DFT results

La<sub>0.44</sub>Ti<sub>0.26</sub>Ca<sub>0.24</sub>W<sub>0.06</sub> amorphous alloy | r2SCAN (remark: a learned potential made the glass; the alloy has partly unmixed) | electrical resistivity at 300 K from the Kubo-Greenwood formula: 190 μΩ·cm
amorphous Zr61W39 | r2SCAN (remark: a learned potential made the glass; some cells are partly ordered) | electrical resistivity at 300 K from the Kubo-Greenwood formula: 148 μΩ·cm
Zr<sub>0.62</sub>W<sub>0.38</sub> amorphous alloy | r2SCAN (remark: a learned potential made the glass) | electrical resistivity at 300 K from the Kubo-Greenwood formula: 142 μΩ·cm
Ta–W–Si amorphous alloy (40 at.% Ta, 40 at.% W and 20 at.% Si) | r2SCAN (remark: a learned potential made the glass) | electrical resistivity at 300 K from the Kubo-Greenwood formula: 184 μΩ·cm
amorphous W65Si29Al6 | r2SCAN (remark: a learned potential made the glass; some cells are partly ordered) | electrical resistivity at 300 K from the Kubo-Greenwood formula: 186 μΩ·cm
Zr<sub>0.65</sub>Ni<sub>0.35</sub> amorphous alloy | r2SCAN (remark: a learned potential made the glass) | electrical resistivity at 300 K from the Kubo-Greenwood formula: 164 μΩ·cm
a-W<sub>0.67</sub>P<sub>0.05</sub>N<sub>0.28</sub> | r2SCAN (remark: a learned potential made the glass) | electrical resistivity at 300 K from the Kubo-Greenwood formula: 207 μΩ·cm
Cu<sub>0.51</sub>La<sub>0.49</sub> amorphous alloy | r2SCAN (remark: a learned potential made the glass) | electrical resistivity at 300 K from the Kubo-Greenwood formula: 141 μΩ·cm
W–Si amorphous alloy (70 at.% W and 30 at.% Si) | r2SCAN (remark: a learned potential made the glass) | electrical resistivity at 300 K from the Kubo-Greenwood formula: 173 μΩ·cm
amorphous Mo72Ni16Nb12 | r2SCAN (remark: a learned potential made the glass; some cells are partly ordered) | electrical resistivity at 300 K from the Kubo-Greenwood formula: 112 μΩ·cm
W–Si amorphous alloy (80 at.% W and 20 at.% Si) | r2SCAN (remark: a learned potential made the glass) | electrical resistivity at 300 K from the Kubo-Greenwood formula: 163 μΩ·cm
Nb–Ni–Ti–Zr amorphous alloy (25 at.% Nb, 25 at.% Ni, 25 at.% Ti and 25 at.% Zr) | r2SCAN (remark: a learned potential made the glass) | electrical resistivity at 300 K from the Kubo-Greenwood formula: 147 μΩ·cm
amorphous Ti58Mo24Si12W6 | r2SCAN (remark: a learned potential made the glass) | electrical resistivity at 300 K from the Kubo-Greenwood formula: 167 μΩ·cm
amorphous W70Si19Ti11 | r2SCAN (remark: a learned potential made the glass; some cells are partly ordered) | electrical resistivity at 300 K from the Kubo-Greenwood formula: 176 μΩ·cm
W<sub>0.64</sub>Y<sub>0.36</sub> amorphous alloy | r2SCAN (remark: a learned potential made the glass; the alloy has partly unmixed) | electrical resistivity at 300 K from the Kubo-Greenwood formula: 185 μΩ·cm
amorphous Mo80Si20 | r2SCAN (remark: a learned potential made the glass) | electrical resistivity at 300 K from the Kubo-Greenwood formula: 137 μΩ·cm
a-W<sub>0.56</sub>Pd<sub>0.05</sub>N<sub>0.39</sub> | r2SCAN (remark: a learned potential made the glass) | electrical resistivity at 300 K from the Kubo-Greenwood formula: 257 μΩ·cm
a-Ta–Si–N (60 at.% Ta, 20 at.% Si and 20 at.% N) | r2SCAN (remark: a learned potential made the glass; some cells are partly ordered) | electrical resistivity at 300 K from the Kubo-Greenwood formula: 223 μΩ·cm
amorphous Ni61Si23Mg16 | r2SCAN (remark: a learned potential made the glass) | electrical resistivity at 300 K from the Kubo-Greenwood formula: 122 μΩ·cm
W<sub>0.59</sub>Cu<sub>0.29</sub>Al<sub>0.12</sub> amorphous alloy | r2SCAN (remark: a learned potential made the glass; some cells are partly ordered) | electrical resistivity at 300 K from the Kubo-Greenwood formula: 165 μΩ·cm
Cu<sub>0.74</sub>Ti<sub>0.26</sub> amorphous alloy | r2SCAN (remark: a learned potential made the glass; some cells are partly ordered) | electrical resistivity at 300 K from the Kubo-Greenwood formula: 166 μΩ·cm
W<sub>0.6</sub>Zr<sub>0.26</sub>Ta<sub>0.14</sub> amorphous alloy | r2SCAN (remark: a learned potential made the glass) | electrical resistivity at 300 K from the Kubo-Greenwood formula: 151 μΩ·cm
a-W<sub>0.41</sub>Si<sub>0.17</sub>N<sub>0.42</sub> | r2SCAN (remark: a learned potential made the glass) | electrical resistivity at 300 K from the Kubo-Greenwood formula: 532 μΩ·cm
Ni<sub>0.45</sub>Hf<sub>0.31</sub>P<sub>0.24</sub> amorphous alloy | r2SCAN (remark: a learned potential made the glass) | electrical resistivity at 300 K from the Kubo-Greenwood formula: 251 μΩ·cm
Mo<sub>0.54</sub>Ti<sub>0.1</sub>W<sub>0.06</sub>B<sub>0.3</sub> amorphous alloy | r2SCAN (remark: a learned potential made the glass) | electrical resistivity at 300 K from the Kubo-Greenwood formula: 149 μΩ·cm
W–Zr amorphous alloy (60 at.% W and 40 at.% Zr) | r2SCAN (remark: a learned potential made the glass) | electrical resistivity at 300 K from the Kubo-Greenwood formula: 152 μΩ·cm
a-Ti<sub>0.28</sub>Mg<sub>0.23</sub>Cu<sub>0.21</sub>N<sub>0.28</sub> | r2SCAN (remark: a learned potential made the glass; the alloy has partly unmixed; some cells are partly ordered) | electrical resistivity at 300 K from the Kubo-Greenwood formula: 255 μΩ·cm
Ti<sub>0.5</sub>Cu<sub>0.29</sub>B<sub>0.21</sub> amorphous alloy | r2SCAN (remark: a learned potential made the glass) | electrical resistivity at 300 K from the Kubo-Greenwood formula: 197 μΩ·cm
amorphous W53Zr28Al14Cu5 | r2SCAN (remark: a learned potential made the glass) | electrical resistivity at 300 K from the Kubo-Greenwood formula: 168 μΩ·cm
Mo<sub>0.4</sub>Al<sub>0.23</sub>Y<sub>0.2</sub>Zr<sub>0.17</sub> amorphous alloy | r2SCAN (remark: a learned potential made the glass) | electrical resistivity at 300 K from the Kubo-Greenwood formula: 180 μΩ·cm
Ni<sub>0.5</sub>Mo<sub>0.32</sub>W<sub>0.18</sub> amorphous alloy | r2SCAN (remark: a learned potential made the glass; some cells are partly ordered) | electrical resistivity at 300 K from the Kubo-Greenwood formula: 125 μΩ·cm
amorphous Zr63Ta37 | r2SCAN (remark: a learned potential made the glass; some cells are partly ordered) | electrical resistivity at 300 K from the Kubo-Greenwood formula: 135 μΩ·cm